Computed values

## Na$_{2}$Sc$_{2}$TiSe$_{6}$ [C2/m, no. 12]
DFT (r2SCAN) results
mean Bader basin volume (Na): 9.6 Å³
mean Bader basin volume (Sc): 10.6 Å³
mean Bader basin volume (Ti): 9.8 Å³
mean Bader basin volume (Se): 35.5 Å³

## Sc$_{5}$Sb$_{3}$N [P6$_{3}$/mcm, no. 193]
DFT (r2SCAN) results
formation energy: -1.2 eV per atom